Computed values

[optB88-vdW//rev-vdW-DF2] CHC(CH)O* + O* → CHC(C)O* + OH* on Ru(10-15) (remark: not checked against measurements): reaction energy with each species adsorbed separately = 0.20 eV
[RPBE//rev-vdW-DF2] CH3NH(ads) → CH2NH(ads) + H(ads) on the Mo(111) surface (remark: not checked against measurements): reaction energy with each species adsorbed separately = -0.06 eV